Calculated properties

V10CoBiSb4 (space group I422) by PBE => E_f 0.03 eV/atom
LiIn3 (space group Pm-3m) by r2SCAN => V/N 23.0 Å³/atom
InAuS (space group Cmme) by PBE+D3(BJ) (remark: doubtful: it relaxed to a cell whose proportions differ from the given one's by over 8%) => V/N 28.6 Å³/atom
Ti4Se3Te5 (space group Pm) by rev-vdW-DF2 => E_f -0.88 eV/atom
ZrW3TiC5 (space group R3m), P = 6 GPa by SevenNet-l3i5 (machine-learned potential) => V/N 10.7 Å³/atom
Mo2S3Se (space group Pmm2), +1.2% biaxial strain in the (010) plane by PBE+D3(BJ) => directionally averaged hole effective mass (harmonic mean) 0.709 mₑ, E(ε) − E(0) 3.873 meV/atom, average of the two in-plane principal stresses (tension taken as positive) 3.041 GPa
CuLi2Sb (space group Fm-3m), at the lattice parameters of NaLi2Sb by PBE+D4 => density of states within about 0.2 eV of the Fermi energy 0.386 states/eV per atom, ⟨vF⟩ 5.529 10⁵ m/s, max. atomic spin moment ms 0.000 Bohr magnetons
LiF (space group Fm-3m) by PBEsol => density 2.695 g/cm³, average nearest-neighbor distance 1.999 angstrom, lattice parameter along the a axis 3.999 angstrom, mean distance between the lithium site and the 6 closest atoms 1.999 angstrom; vs lab value: density = 2.638 g/cm³ (NaCl structure), a = 4.03 Å (rock-salt)
VS2, 2D form by PBEsol => degree of spin polarisation around EF -9.90 %, max. atomic spin moment ms 0.685 Bohr magnetons
SnPbSeTe (space group Pmn21), P = 1.5 GPa by TASK => electron effective mass 0.22 mₑ
Cs2O, 2D form by PBEsol => calculated bandgap 0.87 eV
Re2SeTe3 (space group P3m1), P = 6 GPa by r2SCAN => calculated bandgap 0.00 eV